crystal & case & theory & remark & bond length In-C [Å] & bond length In-Ge (to the surface) [Å] & height above the adsorbate-free surface's top heavy atom [Å] \\
\hline
germanium (100) surface in the 2×1 reconstruction with one hydrogen atom bonded to each dimer atom & In atom (in C2H6In; bonded to 2 C, and to Ge of the surface) of the adsorbed product of the step Ge-H* + InMe3 → Ge-InMe2* + CH4, θ = 0.78 nm⁻² & r2SCAN+rVV10 & the product may have lower forms & 2.16 & 2.64 & 2.1 \\